{"formula": "Bi2IBr", "sg": "Cm", "xc": "PET-MAD-S 1.6+D3(BJ) (machine-learned potential)", "ΔHf [eV/atom]": -0.59}
{"formula": "BeZnS2", "sg": "P3m1", "case": "ε_biax = -3% in the (0001) plane", "xc": "HSE06@PBE", "calculated band gap [eV]": 3.91}